NH4V3O8 (P21/m): theory against experiment

### Density
| source | value | notes |
|---|---|---|
| r2SCAN+rVV10 | 3.08 g/cm³ | calculated |
| experiment | 3.03 g/cm³ | powder |